First-principles data

defect chalcopyrite CdAl<sub>2</sub>Se<sub>4</sub> (I-4, No. 82) by PBEsol+D3 => enthalpy of formation -0.78 eV/atom
ZnGeHf<sub>2</sub>O<sub>6</sub> (R3, No. 146) by DFT (PBE) (remark: doubtful: it includes the strain energy of another functional's geometry) => enthalpy of formation -2.42 eV/atom
Na4SiGeSO5 (Cm) by DFT (PBE) => enthalpy of formation -1.80 eV/atom
In<sub>4</sub>Ga<sub>2</sub>As<sub>5</sub>P (Cm, No. 8) by MACE-MPA-0 (machine-learned potential) => enthalpy of formation -0.27 eV/atom